Simulation summary

pristine monoclinic HfO2(-111), C atom (in C6H18N3Zr; bonded to 3 H and N; one of 6 alike) of the adsorbed product of the step Zr(NMe2)4 → Zr(NMe2)3* + NMe2*, adsorption density 0.76 nm⁻² by PBEsol ΔSCF on r²SCAN+rVV10 geometries (remark: its lab check passed, but had no case like this; the product may have lower forms) → core-level C 1s binding energy (from the vacuum level of the adsorbate-free surface, calibrated to one measured line) 290.73 eV
clean tantalum (110) surface, ordered monolayer of the thiol C12H10S (R-SH → RS* + ½ H2, R = biphenyl-4-yl), 4.35 molecules/nm², 2 per cell by rev-vdW-DF2 → mean number of bonds to the surface 4 per molecule, mean bond length from the molecule's S to the surface's Ta 2.65 Å
interstitial C near the interface of nitrided SiO2 on the polar faces of 4H-SiC, 5.5 Å into the amorphous SiO2 from interface 1, the Si face, (0001), of 4H-SiC against nitrided SiO2, bonded to 1 O + 1 Si at charge +2, bonded to 1 O + 2 Si at charge -1, Fermi level at the VBM of 4H-SiC, against graphite by r2SCAN meta-GGA (remark: one site in one model; includes a wider rearrangement of the stack; not checked against measurements) → formation energy (charge +2) 3.81 eV, formation energy (charge 0) 3.97 eV
C-type Y2O3, complex of a vacancy on the O sublattice and Al substituting for Y, lowest-energy configuration for each charge state by HSE06 hybrid DFT (remark: its two charges lie on unlike sites or axes; not checked against measurements) → transition level above valence band (+2/+1) 3.53 eV, pressure coefficient of the transition level's height above the valence band (+2/+1) -13 meV/GPa, pressure coefficient of the transition level's depth below the conduction band (+2/+1) 42 meV/GPa
corundum (Al2O3), complex of Zn substituting for Al and F substituting for O, defect charge +1, electron spin 1/2, point symmetry ~C1 by r²SCAN on HSE06 geometries → net spin on all the Al atoms -0.02 electrons, net spin on all the F atoms 0.00 electrons, net spin on all the O atoms 0.97 electrons, net spin on all the Zn atoms 0.05 electrons
Re (P6_3/mmc), freestanding 1.25-nm-diameter nanowire oriented along the [0001] direction, 37-atom repeat unit by r2SCAN meta-GGA → density of states at the Fermi level 0.884 states/(eV atom)
amorphous In-Ga oxide (In:Ga = 1:1), In atom (bonded to 5 O at 2.10 to 2.15 Å), defect-free, quenched sample 6 by r2SCAN meta-GGA (remark: such values missed their lab check, which had only other elements; a learned potential made the glass) → quadrupole coupling C_Q of ¹¹⁵In 195 MHz, field-gradient asymmetry η 0.36
amorphous In-Ga-Zn oxide (In:Ga:Zn = 3:1:1), In atom (with a share of the trapped electrons; neighbours O at 2.11, 2.16, 2.20 and 2.21 Å; nearest metal In at 2.71 Å; 2.74 Å from the defect) at interstitial H (charge -1; as a hydroxyl; nearest metals Zn at 2.4 Å, Zn at 2.7 Å, In at 2.7 Å, In at 2.9 Å and In at 2.9 Å) by HSE06 ΔSCF on r²SCAN geometries (remark: not checked against measurements; a learned potential made the glass; metals trap two of the electrons, and in HSE06 such forms are almost never as stable as charge +1; includes a lasting rearrangement of the glass; without the cell's charged background, about 0.2 eV higher per unit of positive charge) → core-level In 3d binding-energy shift (relative to its element's mean in the defect-free film) -0.16 eV
Si(100)-(2×1), with one NH2 and one H on each dimer, and every NH2 on the same side of the row, band of the symmetric N-H stretch of NH2 bonded to Hf and Si (one mode per cell) at the reacting site after the step N-H* + Hf(NEtMe)4 → N-Hf(NEtMe)3* + HNEtMe, 1.2 nm² cell by r²SCAN+rVV10 (remark: the product may have lower forms) → mean length of the stretching bonds 1.021 Å, Cartesian force constant between the bond's two atoms (along the bond) 38.7 eV/Å²
wurtzite AlN (P63mc), Ga on Al's site next to Zr on Al's site, charge 0, spin 1/2, about Cs symmetry, nucleus: Al with 4 N at 1.87 to 1.92 Å, 3.0 Å from the atom with the most spin by HSE06 hybrid DFT (remark: the isotropic part lacks core polarization) → principal ²⁷Al hyperfine value (smallest in size) 25.1 MHz, principal ²⁷Al hyperfine value (middle in size) 25.7 MHz, principal ²⁷Al hyperfine value (largest in size) 26.6 MHz
β-Si3N4(0001) with surface group densities of 6.0 nm⁻² for OH and 6.0 nm⁻² for NH, etch step (*N)2(*NH)SiF + HF(g) → (*N)2SiF2···*NH2 (HF adding across the Si-N back bond (to *NH)), periodic slab with a lateral area of 1.50 nm² by transition-state theory on HSE06-D3(BJ)//r²SCAN+rVV10 (remark: r2SCAN+rVV10 missed its lab check on barriers; the surface is metastable, as it has a lower form) → log10 of the rate constant of crossing the barrier in s⁻¹ (from the adsorbed state, 25 °C) -12.0, log10 of the rate constant of crossing the barrier in s⁻¹ (from the adsorbed state, 250 °C) -1.6, log10 of the rate constant of crossing the barrier in s⁻¹ (from the adsorbed state, 600 °C) 3.9
GaAlAs2 (P-4m2) with a substitutional Te concentration of 3.4×10²⁰/cm³ (1.56% of As lattice sites), periodically doped ordered alloy, neutral impurities, r2SCAN cell parameters from before doping, excluding SOC by LAK on r²SCAN geometries (remark: not checked against measurements; the sampled k-points may miss some valleys) → Fermi level above the conduction band edge (undoped host with as many electrons in jellium) 0.313 eV
pristine monoclinic ZrO2(-111), Al atom (bonded to O and 2 C, and to O of the surface) of intact adsorbed AlMe2(OiPr), adsorption density 0.75 nm⁻² by r²SCAN ΔSCF on r²SCAN+rVV10 geometries (remark: not checked against measurements) → core-level Al 2p3/2 binding-energy shift (relative to Al bonded to O and 2 C in gaseous AlMe2(OiPr)) -1.13 eV, initial-state part of the Al 2p3/2 shift (relative to Al bonded to O and 2 C in gaseous AlMe2(OiPr)) 0.23 eV, final-state (screening) part of the Al 2p3/2 shift (relative to Al bonded to O and 2 C in gaseous AlMe2(OiPr)) -1.36 eV
C (Fd-3m), B on C's site next to Be on C's site, charge 0, spin 1/2, about Cs symmetry by PBEsol on HSE06 geometries (remark: probably depends on the cell's size) → net spin on all the B atoms 0.01 electrons, net spin on all the Be atoms 0.07 electrons, net spin on all the C atoms 0.92 electrons
MoP (P-6m2), free-standing 1.91 nm diameter [2-1-10] nanowire, 64 atoms per repeat, as Mo32P32, 300 K, current along the wire by PBEsol on rescaled r²SCAN geometries (remark: not checked against measurements) → ballistic conductance 15.6 G₀, ballistic conductance per cross-sectional area 0.430 ×10¹⁵ S/m², ratio to the bulk's ballistic conductance per area 0.685, ratio to the bulk's conductivity (at the same constant relaxation time) 0.308, share of the ballistic conductance in the majority spin channel 50 %
4H-SiC (P63mc), Ir on Si's site, 4H polytype, charge -1, spin 1, on the hexagonal site of Si, about Cs symmetry, nucleus: Si with 4 C at 1.85 to 1.90 Å, 3.11 Å from the atom with the most spin, mean of 2 alike by r²SCAN on HSE06 geometries (remark: the ground state is unsure; the isotropic part lacks core polarization) → isotropic ²⁹Si hyperfine coupling a -15.1 MHz, axial ²⁹Si hyperfine coupling b (A∥ = a + 2b) -0.74 MHz